| crystal | symmetry | system | functional | result |
|---|---|---|---|---|
| LaAuSb2 | P4/nmm | (111) surface | r2SCAN+rVV10 | γ_surf 0.92 J/m2 |
| monoclinic Co16Ru47Ga | Cm | - | DFT (r2SCAN) | modulus of rigidity 154 GPa; modulus of elasticity 391 GPa |
| half-Heusler ScPtSb | F-43m | - | DFT (r2SCAN) | highest hole effective mass in any crystal direction 0.35 m_0; energy separation between the highest and second-highest valence bands at the VBM k-point 0.00 eV; minimum splitting between the top two valence bands near the VBM 0.00 eV; splitting between the spin-up and spin-down valence band maxima 0.00 eV |
| monoclinic AgZn2InTe4 | Pm | - | the study of doping limits (r2SCAN+rVV10, against HSE06's band edges) | p-type doping limit relative to the valence band maximum -0.08 eV; upper limit of the Fermi level under n-type doping, measured down from the CBM 0.39 eV |